DFT results

Calculations on a single S-for-Mo substitution in a freestanding 2H-MoS2 monolayer strained in plane to εxx = εyy = +2% with rev-vdW-DF2 yield a preferred charge state when the Fermi level lies at the middle of the band gap of 0.00 e.

Calculations on vacancy–substitutional complex V_Se–Ta_Mo in a freestanding 2H-MoSe2 sheet with rev-vdW-DF2 yield a preferred charge state when the Fermi level lies at the middle of the band gap of -1 e.

With rev-vdW-DF2, we obtain for Mn_Mo in free-standing monolayer 2H-MoTe2 a preferred charge state when the Fermi level lies at the middle of the band gap of 0.00 e.

Calculations on freestanding monolayer h-BN with Sb substituted at the N site with HSE06 yield a preferred charge state when the Fermi level lies at the middle of the band gap of 0.00 e, a most positive stable charge state of 0.00 e and a most negative stable charge state of -1 e.

Calculations on Ti on W's site beside a vacancy of Se in free-standing monolayer 2H-WSe2 with HSE06 yield a preferred charge state when the Fermi level lies at the middle of the band gap of -1 e, a most positive stable charge state of 0.00 e and a most negative stable charge state of -2 e.

Calculations on S_Se in free-standing monolayer penta-PdSe2 with dielectric-dependent range-separated hybrid r2SCAN yield a preferred charge state when the Fermi level lies at the middle of the band gap of 0.00 e and a single stable charge state of 0.00 e.

Calculations on Ru on W's site in free-standing monolayer 2H-WS2 with rev-vdW-DF2 yield a preferred charge state when the Fermi level lies at the middle of the band gap of 0.00 e.

Calculations on Be substitutional at the Sn site of freestanding single-layer 1T-SnS2 with r2SCAN+rVV10 yield a preferred charge state when the Fermi level lies at the middle of the band gap of 0.00 e.

Calculations on an adatom of F on free-standing monolayer 1T-PtSe2 with dielectric-dependent range-separated hybrid r2SCAN yield a preferred charge state when the Fermi level lies at the middle of the band gap of 0.00 e, a most positive stable charge state of 1 e and a most negative stable charge state of -1 e.